formula, space group, system, functional, remark, net magnetic moment μ [μB per atom]
AgCoF4, Cmmm, "(010) surface, 3.6 Å film", PBEsol+U, not the ground state, 0.67
NiCo2AgF8, -, "(010) surface slab, thickness: approx. 10 Å, indexing: ordered cell, substitution: Br for outermost F", HISS, -, 0.65
CoBa2N2, #12, "(010) face, t_film = 5.6 Å", r2SCAN, -, 0.41
B1 AmP, -, "(110) face, t_film = 6.0 Å", HSEsol, -, 3.02